DFT results

Crystal & Space group & Case & Method & ⁶⁹Ga quadrupole coupling constant [MHz] & Atomic spin population (Voronoi partitioning) [electrons] \\
\hline
beta-Ga2O3 & C2/m & vacancy of Ga next to interstitial H, charge -1, spin 1/2, on the Ga site with 4 O at a mean 1.84 Å, about Cs symmetry, nucleus: Ga with 4 O at 1.83 to 1.87 Å, 3.24 Å from the atom with the most spin, mean of 2 alike & PBEsol on HSE06 geometries & 14.9 & -0.001 \\